First-principles data

* AlBNP (P3m1): DFT-PBE calculated band-gap energy 1.30 eV